Simulation summary

At the r2SCAN+rVV10 level, InMe3 adsorbed on a free monolayer of MoS2, with one top S in 16 missing (coverage 0.72 per nm², intact) shows a shortest bond from adsorbate In to surface S of 2.95 Å and a largest change in In-C bond length on adsorption of 0.012 Å.